Computed values

Q: What does PBEsol on HSE06 geometries give for a Ta atom occupying a Sn lattice site paired with a Zn atom occupying a Sn lattice site in rutile SnO2 (charge +1, spin 1, about C1 symmetry, nucleus: Sn with 6 O at 2.03 to 2.07 Å, 4.7 Å from the atom with the most spin) (remark: not a gapped ground state in this method; the isotropic part lacks core polarization)?
A: The ¹¹⁹Sn isotropic hyperfine parameter is 28.5 MHz and the A_dip(¹¹⁹Sn) (A∥ = A_iso + 2A_dip) is -0.12 MHz.